Computed values

* tetragonal O5 Pt3 Rh1 (P42/mmc): r2SCAN volumetric mass density 12.21 g/cm3, energy relative to competing phases 274 meV atom⁻¹, cohesive energy of the solid 4.46 eV atom⁻¹, D(EF) 0.58 per eV per atom
* monoclinic Li3 Nb1 O3 (P21/c): r2SCAN volume 9.9 Å³ per atom